compound & case & functional & remark & desorption energy of the etch product [eV] \\
\hline
α-AlF₃(011̄2) at its fivefold-coordinated site & reaction Al(CH3)* + 2 F* → Al vacancy + AlF2(CH3)(g) at a top Al atom (originally bonded to 5 F), 1.92 nm² cell & HSE06-D3(BJ)//r2SCAN+rVV10 & not checked against measurements; a state may be metastable & 4.10 \\
amorphous-phase AlOF & reaction Al(TMEDA)* + 3 F* → Al vacancy + AlF3(TMEDA)(g) (TMEDA = tetramethylethylenediamine) at a top Al atom (originally bonded to 4 F and 2 O), in a rebuilt form of the surface, 1.39 nm² cell & HSE06-D3(BJ)//r2SCAN+rVV10 & not checked against measurements; a state may be metastable; one site of one small amorphous model & 4.64 \\
surface-chlorinated monoclinic HfO₂(1̄11) (Cl coverage: 9.2 atoms/nm²) & reaction Hf(N2H4)* + 4 Cl* → Hf vacancy + HfCl4(N2H4)(g) at a top Hf atom (originally bonded to 4 O and 3 Cl), 1.31 nm² cell & r2SCAN+rVV10 & not checked against measurements; includes the strain of a crowded layer; may include a rearrangement of the surface & 2.31 \\
(100) face of β-ZrF₄ & reaction Zr(acac)3* + F* → Zr vacancy + ZrF(acac)3(g) at a top Zr atom (originally bonded to 6 F), 1.54 nm² cell & ωB97M-V//r2SCAN+rVV10 & not checked against measurements; a state may be metastable; crowded by its periodic images & 4.64 \\
In₂O₃(111) (bixbyite, Ia-3, fluorinated surface, 3.4 F/nm²) & reaction In(py)* + 3 F* → In vacancy + InF3(py)(g) (py = pyridine) at a top In atom (originally bonded to 3 O and 3 F), 1.78 nm² cell & rev-vdW-DF2//r2SCAN+rVV10 & not checked against measurements; a state may be metastable & 4.60 \\
(010) YF₃ & reaction YH* + 2 F* → Y vacancy + YHF2(g) at a top Y atom (originally bonded to 8 F), 1.66 nm² cell & r2SCAN+rVV10 & not checked against measurements & 6.47 \\
amorphous HfF4 & reaction HfCl2* + 2 F* → Hf vacancy + HfF2Cl2(g) at a top Hf atom (originally bonded to 6 F), 1.39 nm² cell & ωB97M-V//r2SCAN+rVV10 & not checked against measurements; one site of one small amorphous model & 3.02 \\
(011̄2) InF₃ & reaction InBr* + 2 F* → In vacancy + InF2Br(g) at a top In atom (originally bonded to 6 F), 1.17 nm² cell & r2SCAN+rVV10 & not checked against measurements & 4.69 \\
GaF₃(011̄2) at its fivefold site & reaction Ga* + 3 F* → Ga vacancy + GaF3(g) at a top Ga atom (originally bonded to 5 F), 2.01 nm² cell & r2SCAN+rVV10 & not checked against measurements & 4.76 \\
fluorinated β-Ga₂O₃(010) with 11.6 F/nm² & reaction Ga(tfac)* + 2 F* → Ga vacancy + GaF2(tfac)(g) (tfac = trifluoroacetylacetonate) at a top Ga atom (originally bonded to 3 F and 2 O), 1.37 nm² cell & HSE06-D3(BJ)//r2SCAN+rVV10 & not checked against measurements; a state may be metastable; the surface is metastable, as it has a lower form & 4.23 \\
(101̄4) MgCl₂ & reaction Mg(NMe3)2* + 2 Cl* → Mg vacancy + MgCl2(NMe3)2(g) at a top Mg atom (originally bonded to 5 Cl), 1.56 nm² cell & r2SCAN+rVV10 & not checked against measurements; a state may be metastable & 2.04 \\
fluorine-passivated wurtzite ZnO(101̄0) with 11.9 fluorine atoms per nm² & reaction Zn(SCH3)2* → Zn vacancy + Zn(SCH3)2(g) at a top Zn atom (originally bonded to 4 F and 1 O), 1.34 nm² cell & RPBE//r2SCAN+rVV10 & not checked against measurements; the surface is metastable, as it has a lower form & 1.31 \\
fluorinated α-Al2O3(0001), with 10.2 F per nm² & reaction Al(NH3)* + 3 F* → Al vacancy + AlF3(NH3)(g) at a top Al atom (originally bonded to 3 F and 3 O), in a rebuilt form of the surface, 1.37 nm² cell & rev-vdW-DF2//r2SCAN+rVV10 & not checked against measurements; a state may be metastable; the starting site has a lower form; the surface has many rebuilt forms, and lower ones may exist & 4.43 \\
fluorinated (1̄11) surface of monoclinic HfO₂ with 18.3 F atoms per nm² & reaction Hf(CO)2* + 4 F* → Hf vacancy + HfF4(CO)2(g) at a top Hf atom (originally bonded to already come out onto the surface, 6.3 Å from its site, and has 6 F), in a rebuilt form of the surface, 1.31 nm² cell & r2SCAN+rVV10 & not checked against measurements; the surface has many rebuilt forms, and lower ones may exist; the surface is metastable, as it has a lower form & 3.08 \\
(1̄11) face of β-ZrF₄ & reaction Zr(TMEDA)* + 4 F* → Zr vacancy + ZrF4(TMEDA)(g) (TMEDA = tetramethylethylenediamine) at a top Zr atom (originally bonded to 6 F), 1.80 nm² cell & RPBE//r2SCAN+rVV10 & not checked against measurements & -0.58 \\
Cu(111) with an adatom & reaction Cu(acac)* → Cu(acac)(g) at the added Cu atom (originally bonded to 3 Cu), 1.37 nm² cell & r2SCAN+rVV10 & not checked against measurements & 2.76 \\
Y₂O₃(111) (bixbyite, Ia-3, fluorinated surface, 3.1 F/nm²) & reaction Y(acac)3* → Y vacancy + Y(acac)3(g) at a top Y atom (originally bonded to 3 O and 3 F), 1.94 nm² cell & HSE06-D3(BJ)//r2SCAN+rVV10 & not checked against measurements; a state may be metastable & 6.43 \\
NiCl₂(101̄4) slab with one more NiCl₂ unit & reaction Ni(PMe3)2* + 2 Cl* → NiCl2(PMe3)2(g) at the added Ni atom (originally bonded to 4 Cl), 1.44 nm² cell & rev-vdW-DF2//r2SCAN+rVV10 & not checked against measurements; another spin state is close in energy & 1.62 \\
CoCl₂(101̄4) slab with one more CoCl₂ unit & reaction Co(CO)* + 2 Cl* → CoCl2(CO)(g) at the added Co atom (originally bonded to 4 Cl), 1.49 nm² cell & rev-vdW-DF2//r2SCAN+rVV10 & not checked against measurements; another spin state is close in energy & 1.44 \\